Computed values

GFN1-xTB (tight binding) predicts that ordered InP0.875Sb0.125 [Cm] (remark: without LO-TO splitting) has a highest Γ-point phonon frequency of 344 cm⁻¹.

EAM (force field) predicts that AlCu [P4/mmm] (-2.25% uniaxial strain along [110]) (remark: doubtful: it relaxed to a cell whose proportions differ from the given one's by over 8%; without LO-TO splitting) has a highest Γ-point phonon frequency of 320 cm⁻¹.